* tetragonal NaBrF (I4/mmm): WC calculated smallest direct gap 1.018 eV
* tetragonal Ca3BiClBr2 (P4/mmm): optB88-vdW calculated band gap 1.66 eV